r²SCAN gives ThB2C (space group R-3m, #166) a mean atomic volume of 12 A^3/atom.

r2SCAN+rVV10 gives Ra2SrCl6 (space group Immm, #71) a mean atomic volume of 32 A^3/atom.

r²SCAN predicts that Na2MgI4 (space group I-4, #82) has a mean atomic volume of 44 A^3/atom.

r²SCAN gives CuW3TeI5 (space group P-1, #2) a mean atomic volume of 33 A^3/atom.